First-principles data

When a Zn atom (bonded to 4 O; 3.19 Å from the defect) at an O vacancy (charge +2; the missing O was bonded to 5 Zn; nearest metals Zn at 2.3 Å, Zn at 2.3 Å, Zn at 2.4 Å, Zn at 2.6 Å and Zn at 2.7 Å) in amorphous ternary oxide containing gallium and zinc in a mole ratio of 1 to 5 is calculated with HSE06 on r²SCAN geometries (remark: such values missed their lab check; a learned potential made the glass; includes a lasting rearrangement of the glass), the electric quadrupole interaction constant C_Q(⁶⁷Zn) is 31.3 MHz.

When a Zn atom (bonded to 4 O at 1.88 to 2.10 Å) (the lower in coupling of 2 such) in amorphous Ga-Zn oxide (Ga:Zn = 1:2) (defect-free, quenched sample 7) is calculated with r2SCAN meta-GGA (remark: such values missed their lab check; a learned potential made the glass), the electric quadrupole interaction constant C_Q(⁶⁷Zn) is 21.3 MHz and the quadrupolar asymmetry parameter η_Q is 0.66.

We ran LAK on r²SCAN geometries on a Zn atom (bonded to 4 O; 3.81 Å from the defect) at an O vacancy holding one H (charge -1; as H on metal; the missing O was bonded to 1 Ga and 2 Zn; nearest metals Zn at 1.5 Å, Zn at 2.1 Å, Ga at 2.7 Å, Ga at 2.9 Å and Ga at 3.4 Å) in amorphous ternary oxide containing gallium and zinc in a mole ratio of 1 to 1 (remark: such values missed their lab check; a learned potential made the glass; metals trap two of the electrons) and found that its electric quadrupole interaction constant C_Q(⁶⁷Zn) is 34.6 MHz.

We ran LAK on r²SCAN geometries on a Zn atom (bonded to 4 O; 3.46 Å from the defect) at an O vacancy (charge +2; the missing O was bonded to 4 Zn; nearest metals Zn at 2.1 Å, Zn at 2.4 Å, Zn at 2.5 Å, Zn at 3.1 Å and Zn at 3.2 Å) in amorphous ternary oxide containing indium and zinc in a mole ratio of 1 to 5 (remark: such values missed their lab check; a learned potential made the glass; includes a lasting rearrangement of the glass) and found that its electric quadrupole interaction constant C_Q(⁶⁷Zn) is 23.6 MHz.